{"compound": "β-Si3N4(0001) with 6.0 NH2 and 6.0 NH per nm²", "system": "band of the antisymmetric N-H stretch of NH2 bonded to Si (one mode per cell) at the reacting site before the step N-MoF5* + NH3 → N-MoF4(NH2)* + HF (earlier: MoF6 binds at N-H and loses F as HF; one surface proton had also moved), 1.5 nm² cell", "method": "rev-vdW-DF2", "remark": "such values missed their lab check in r2SCAN+rVV10", "harmonic wavenumber [cm-1]": 3485}
{"compound": "the reaction SiICH3* → SiCH3* + I* on Si-terminated PtSi(011) (axes b < a < c)", "method": "rev-vdW-DF2", "remark": "this method missed its lab check", "activation barrier from the adsorbed reactant [eV]": 0.12}
{"compound": "gas-phase reaction ZrCl3(OSiMe3) → ZrCl3 + OSiMe3", "method": "CCSD(T)//PBE0-D3(BJ)", "remark": "not checked against measurements", "bond dissociation enthalpy at 298 K [kJ/mol]": 568.4}
{"compound": "amorphous In-Ga-O with In:Ga = 1:1", "system": "Ga atom (bonded to 4 O at 1.83 to 1.88 Å), quenched sample no. 2, free of defects", "method": "r2SCAN with semicore states", "remark": "such values missed their lab check; a learned potential made the glass", "quadrupole coupling C_Q of ⁷¹Ga [MHz]": 15.3}
{"compound": "amorphous In-Ga-Zn oxide (In:Ga:Zn = 3:1:1)", "system": "In atom (bonded to 6 O; to 5 O without the defect; 2.65 Å from the defect) at interstitial H (charge -1; as a hydroxyl; nearest metals Zn at 2.5 Å, Ga at 2.5 Å, Zn at 2.5 Å, In at 2.6 Å and In at 2.8 Å)", "method": "HSE06 on r2SCAN geometries", "remark": "such values missed their lab check, which had only other elements; a learned potential made the glass; it may ionize in a larger cell; metals trap two of the electrons, and in HSE06 such forms are almost never as stable as charge +1; includes a lasting rearrangement of the glass; the sign means little, as η is near 1", "quadrupole coupling C_Q of ¹¹⁵In [MHz]": -199}
{"compound": "bare Mo(110)", "system": "H2 adsorbed, 1.12 nm² cell, gas at 10 Pa", "method": "transition-state theory on rev-vdW-DF2//r2SCAN+rVV10", "remark": "this method missed its lab check on desorption", "log10 of the equilibrium fractional coverage by the intact molecule, ignoring reactions (250 °C)": -5.9}
{"compound": "gaseous [SrCl2]2", "method": "PBE0-D3(BJ)", "shortest Sr-Cl distance (centre to ligand) [Å]": 2.607, "longest Sr-Cl distance (centre to ligand) [Å]": 2.913, "intrinsic atomic orbital charge on the central Sr [e]": 1.77, "Bader charge on the central Sr [e]": 1.63, "distance between the two central atoms [Å]": 3.583}
{"compound": "amorphous In-Zn-O with In:Zn = 1:1", "system": "Zn atom (bonded to 4 O; 2.45 Å from the defect) at an O vacancy (charge 0; the missing O was bonded to 1 In and 3 Zn; nearest metals In at 1.5 Å, Zn at 1.7 Å, Zn at 2.4 Å, Zn at 2.4 Å and In at 3.4 Å)", "method": "HSE06 on r2SCAN geometries", "remark": "such values missed their lab check; a learned potential made the glass", "quadrupole coupling C_Q of ⁶⁷Zn [MHz]": 29.6}